DFT results

When C₁₆H₁₁IO (P1, triclinic) is calculated with r2SCAN+D3(BJ) (remark: doubtful), the me* is 5.01 m0.